Computed values

* CsCNSe(100) surface [Pnma], 12.1 Å thick: HSE calculated bandgap energy 4.69 eV